Simulation summary

| Crystal | Symmetry | System | Method | Remark | Result |
|---|---|---|---|---|---|
| amorphous In-Ga-Zn oxide (In:Ga:Zn = 2:3:1) | - | O atom (of a hydroxyl; neighbours In at 2.11 Å (which has 5 O), In at 2.46 Å (6 O), In at 2.51 Å (5 O); H at 0.977 Å; 0.98 Å from the defect) at interstitial H (charge -1; as a hydroxyl; nearest metals In at 2.6 Å, Ga at 2.8 Å, In at 2.9 Å, Ga at 3.0 Å and In at 3.1 Å) | DFT-r2SCAN | not checked against measurements; a learned potential made the glass; metals trap two of the electrons, and in HSE06 such forms are almost never as stable as charge +1; includes a lasting rearrangement of the glass; without the cell's charged background, about 0.2 eV higher per unit of positive charge; with the core hole its sign may differ | initial-state O 1s binding-energy shift (relative to its element's mean in the defect-free film) 0.78 eV; initial-state O 1s binding-energy shift (relative to the same atom without the defect) 0.89 eV |
| interstitial O in amorphous In-Ga-O with an In/Ga atomic ratio of 1/5 | - | site hosting a peroxo group at defect charge 0, one O having Ga neighbors at 2.00 and 2.02 Å, its partner Ga at 1.86 Å and In at 2.52 Å | HISS | a learned potential made the glass; not checked against measurements, and a related check on crystals missed; a single hole may be bound too weakly; one site in one model; includes a lasting rearrangement of the glass | effective correlation energy U -1.68 eV |
| Si dangling bond with mixed Ge/O/Si backbonding near the interface of a HfO2/SiO2 stack on Si0.5Ge0.5(001) pseudomorphic to Si | - | 0.7 Å into the Si0.5Ge0.5 from interface 1, the upper (001) face of Si0.5Ge0.5 against SiO2, total charge +1, reaction: Si-H + H in a bond of the channel → bare Si + H2 | DFT-HSE06 | one path at one site in one model; this method missed its lab check | forward barrier 0.82 eV; reverse barrier 0.73 eV; reaction energy (final less initial state) 0.09 eV |
| SiO2 on strain-relaxed Si0.75Ge0.25(001) | - | Ge atom (bonded to 2 Si at 2.40 to 2.45 Å and 1 Ge at 2.48 Å; 0.0 Å from the defect's centre; 1.0 Å into the Si0.75Ge0.25 from the interface) at a Ge dangling bond (backed by two Si and one Ge) (charge -1; 1.0 Å into the Si0.75Ge0.25 from the interface) in a stack | PBEsol ΔSCF on HSE06 geometries | atoms' shifts narrowly missed their lab check; one small model of the interface; the alloy is an ordered stand-in | core-level Ge 2p binding-energy shift (relative to the mean line inside the Si0.75Ge0.25 without the defect) -1.30 eV; initial-state part of the Ge 2p shift (relative to the mean line inside the Si0.75Ge0.25 without the defect) -1.31 eV; final-state (screening) part of the Ge 2p shift (relative to the mean line inside the Si0.75Ge0.25 without the defect) 0.01 eV |
| one Mn atom filling a monovacancy 5.4 Å beneath the Cu(100) surface | - | - | RPBE on rescaled rev-vdW-DF2 geometries | the same calculation in rev-vdW-DF2 missed its lab check on pure metals | substitution energy (Mn taken from a free Mn atom, Cu returned to solid Cu) -2.96 eV |
| Ni(iPr-AMD)2/Al(CH3)3/H2 thermal ALD of Ni2Al3 on Al-terminated Ni2Al3(10-11) | - | doses: 10 Pa for 2 s then 100 Pa for 10 s then 100 Pa for 10 s, with 5 s purges, iPr-amd: N,N'-diisopropylacetamidinate | a mean-field microkinetic model on r²SCAN+rVV10//rev-vdW-DF2 (worse than guessing on published processes) | this model missed its lab check; the precursor already loosens a ligand as it lands; the model has no sink for the precursor's carbon, so any that stays limits growth; saturation is unsure, as dense layers rebuild the surface; no growth of Ni2Al3, with solid AlN favoured; that may be false, as this functional puts deposition too far uphill | net Al growth per cycle (100 °C) 0.0076 atoms/nm²; net Ni growth per cycle (100 °C) 0.011 atoms/nm²; net Al growth per cycle (200 °C) 0.00 atoms/nm²; net Ni growth per cycle (200 °C) 0.00 atoms/nm² |
| parallel-plate capacitor of wurtzite-type AlN(0001) with both V(111) plates grounded | - | film: 8 cation layers, single domain, electrodes: BCC V strained to film, interfaces: abrupt | spin-polarized r²SCAN+rVV10 on geometries relaxed without spin | the same calculation in r2SCAN+rVV10 missed its lab check; an electrode reconstructed; includes any change in the interface's bonding | change in the electron barrier on polarization switching (pointing away from the electrode minus toward it) 0.28 eV |
| zinc blende Al0.75Sc0.25N with Zn on 8.33% of the cation sites and Zr on 8.33% of the cation sites | - | stress-free, one quasi-random Al28Sc12Zr4Zn4N48 cell | r²SCAN+rVV10 | - | mean Bader charge of Al 2.48 e; mean Bader charge of Sc 1.87 e; mean Bader charge of Zn 1.05 e; mean Bader charge of Zr 2.25 e; mean Bader charge of N -2.19 e |
| θ-Al2O3 | C2/m | Hf on Al's site next to interstitial H, charge -1, spin 1/2, on the Al site with 6 O at a mean 1.93 Å, about Cs symmetry, nucleus: Al with 6 O at 1.86 to 2.06 Å, 3.13 Å from the atom with the most spin, mean of 2 alike | DFT-HSE06 | - | quadrupole coupling eQVzz/h of ²⁷Al 5.14 MHz; field-gradient asymmetry η 0.40; net spin on the atom (in its Voronoi cell) 0.004 electrons; net s spin on the atom (in its PAW sphere) 0.002 electrons; net p spin on the atom (in its PAW sphere) 0.001 electrons |
| conversion of surface-bound cyclo[C(CHCHO)CHCHCHCH] to cyclo[C(CHCO)CHCHCHCH] by O adatoms, with OH* as co-product, on Rh(100) | - | - | optB88-vdW//rev-vdW-DF2 | the same calculation in rev-vdW-DF2 missed its lab check | activation barrier from the separately adsorbed reactants 1.11 eV |
| conversion of CH* + O* to OH* + C* on the Ir(100) slab | - | - | rev-vdW-DF2 | not checked against measurements | reaction energy (each species adsorbed separately) 0.07 eV |
| bare Ge(100), with buckled dimers (p(2×2)) | - | N atom (bonded to 2 C and Si) of intact adsorbed SiH3(NiPr2), coverage 0.78 per nm² | r²SCAN ΔSCF on r²SCAN+rVV10 geometries | its lab check passed, but had no case like this | core-level N 1s binding energy (from the vacuum level of the adsorbate-free surface, calibrated to one measured line) 403.42 eV |
| amorphous InGaZnO4 with 6.9 OH per nm² | - | band of the O-H stretch of hydrogen-bonded OH bonded to Ga and In (one mode per cell) at the reacting site after the step O-H* + AlMe3 → O-AlMe2* + CH4, 1.2 nm² cell | DFT-PBEsol | not checked against measurements; one small patch, and a learned potential made the glass; the product may have lower forms; rough, from few k-points | infrared intensity (per cell, summed over both in-plane directions) 2200 km/mol |
| SiF2 on Pt(111) | - | - | r²SCAN+rVV10//rev-vdW-DF2 | the same calculation in rev-vdW-DF2 missed its lab check | adsorption energy (negative if bound) -3.97 eV; formation energy (against HF(g), SiH4(g) and H2(g)) -4.83 eV |
| pristine Mo(110) slab | - | band of the symmetric Mo-O stretch of O bonded to three Mo (one mode per cell) at the reacting site after the step OH* → O* + H* (earlier: OH is adsorbed alone), cell area 1.1 nm² | DFT-PBEsol | such values missed their lab check in r2SCAN+rVV10; the product may have lower forms | harmonic wavenumber 541 cm-1 |
| GaP | - | As atom occupying a Ga lattice site, charge -1, spin 1/2, about C3v symmetry, nucleus: P with 4 Ga at 2.35 to 2.36 Å, 5.39 Å from the atom with the most spin, mean of 3 alike | r²SCAN on HSE06 geometries | - | net spin on the atom (in its Voronoi cell) 0.012 electrons |
| saddle point for the gas-phase Sn(CH3)(NH2)3 + NH3 → Sn(NH2)4 + CH4 protonolysis reaction | - | on the singlet potential energy surface | ωB97X-D3(BJ) | - | magnitude of the imaginary frequency 1468 cm-1; total Hirshfeld charge on the first reactant's atoms -0.10 e |
| regular O atom near the interface of Al2O3 on cation-terminated In0.5Ga0.5As(001) | - | 0.8 Å into the amorphous Al2O3 from interface 2, the lower cation-terminated (001) face of In0.5Ga0.5As against Al2O3, total charge +1, reaction: H in a bond of the channel → H on the interface's O | HISS + transition-state theory with a kT/h prefactor | one path at one site in one model; the bonds that change differ from those named; the products have a lower arrangement; not checked against measurements | log10 of the zero-point-corrected reverse rate per second (at 125 °C) 1.2; log10 of the zero-point-corrected reverse rate per second (at 400 °C) 6.2 |
| α-cristobalite SiO2(101) surface with 4.9 single silanol groups per nm² | - | N atom (in a molecule with no bond to the surface; bonded to 2 C and Zr; one of 4 alike) of intact adsorbed Zr(NMe2)4, adsorbate coverage of 0.61 per nm² | r²SCAN ΔSCF on r²SCAN+rVV10 geometries | not checked against measurements; at best metastable, as a reacted form is lower | core-level N 1s binding-energy shift (relative to N bonded to 2 C and Zr in gaseous Zr(NMe2)4) 0.68 eV; initial-state part of the N 1s shift (relative to N bonded to 2 C and Zr in gaseous Zr(NMe2)4) 1.27 eV; final-state (screening) part of the N 1s shift (relative to N bonded to 2 C and Zr in gaseous Zr(NMe2)4) -0.59 eV |
| HfO2 | Pca21 | La on Hf's site next to Si on Hf's site, charge 0, spin 1/2, about C1 symmetry, nucleus: Hf with 7 O at 2.05 to 2.31 Å, 2.16 Å from the atom with the most spin | DFT-HSE06 | a lower, rearranged state exists; the electron may be partly the host's own; the isotropic part lacks core polarization | isotropic ¹⁷⁷Hf hyperfine coupling a -4.18 MHz; axial ¹⁷⁷Hf hyperfine coupling b (A∥ = a + 2b) 2.11 MHz |
| NH2/NH3-terminated AlN(0001) (3:1 ratio, all surface Al atoms capped) | - | band of the wag of NH2 bonded to Al (mixed with the rock of NH2 bonded to Al; Al-N stretch of NH2 bonded to Al; the highest in wavenumber of 4 such; one mode per cell), cell area 1.0 nm² | r²SCAN+rVV10 | the slab has an unscreened polarization field | harmonic wavenumber 753 cm-1 |
| monoclinic ZrO2 | P21/c | C atom occupying an O lattice site next to a Ti atom occupying a Zr lattice site, charge +4, at a 3-fold site of O, C1 symmetry, local vibrational mode: the highest of 2, mainly a stretch of O-C | HSE06 at r²SCAN's lattice | its lab check passed, but had no case like this; the structure may be metastable in r2SCAN | harmonic wavenumber 1518 cm-1 |
| clean hexagonal La2O3(0001) | - | ordered monolayer of the phosphonic acid C12H27O3P (R-PO(OH)2 → RPO3H* + H*, R = dodecyl, H* on a surface anion), packing density 3.74 molecules/nm², 2 per supercell | rev-vdW-DF2 | protons moved, so the layer isn't quite the equation's product; includes a rearrangement of the surface | number of gauche bonds in the tails 0 per cell; mean number of bonds to the surface 6 per molecule; mean bond length from the molecule's O to the surface's La 2.63 Å |
| a-InGaZnO (In:Ga:Zn = 4:1:1) | - | Ga atom (neighbours O at 1.84, 1.90, 2.01, 2.03 and 2.03 Å; nearest metal Zn at 2.81 Å), quenched structure 6, no defects | HSE06 ΔSCF on r²SCAN geometries | not checked against measurements; a learned potential made the glass | core-level Ga 2p binding-energy shift (relative to its element's mean in the defect-free film) 0.08 eV |